DFT results

Q: What does r2SCAN give for MgAg12In3 [P4/mmm, no. 123]?
A: The wavelength of the reflectance dip is 440 nm and the R at the reflectance dip is 62 %.

Q: What does r2SCAN give for AgSnIrS3 [Cmcm, no. 63]?
A: The wavelength of the reflectance dip is 400 nm and the R at the reflectance dip is 34 %.